We ran r2SCAN ΔSCF on r2SCAN+rVV10 geometries on a surface Ga atom (bonded to 4 O, and to N of the adsorbate; 1.0 Å below the adsorbate-free surface's top heavy atom) beside the adsorbed product of the step O-Zr(NMe2)3* + H2O → O-Zr(NMe2)2(OH)* + HNMe2 (earlier: Zr(NMe2)4 binds at O-H and loses NMe2 as HNMe2) on amorphous InGaZnO4 with 6.9 OH groups/nm² (coverage 0.86 per nm²) (remark: its lab check passed, but had no case like this; one small patch, and a learned potential made the glass; the surface is metastable, as it has a lower form; its calibration, in a metal, may not carry over; the product may have lower forms) and found that its E_B(Ga 2p3/2) (adsorbate-free surface E_vac = 0, calibrated to one experimental line) is 1121.78 eV.

We ran PBEsol ΔSCF on r2SCAN+rVV10 geometries on a Ga atom (bonded to 3 C, and to N of the surface) of intact adsorbed GaMe3 on clean GaN(10-10) surface (coverage 1.01 per nm²) (remark: its lab check passed, but had no case like this; its calibration, in a metal, may not carry over; at best metastable, as a reacted form is lower) and found that its E_B(Ga 2p3/2) (adsorbate-free surface E_vac = 0, calibrated to one experimental line) is 1120.81 eV.